Q: What does DFT-r2SCAN give for LaNi2In (Pmma)?
A: The lattice constant a is 5.271 Å, the lattice constant b is 4.100 Å, the lattice constant c is 7.159 Å, the density is 7.967 g/cm³, the mean distance to the nearest neighbour is 2.610 Å and the shortest distance from Ni to another atom is 2.554 Å.